Formula, Space group, Theory, Calculated direct band gap [eV]
Cd5STe4, Imm2, HSE, 1.440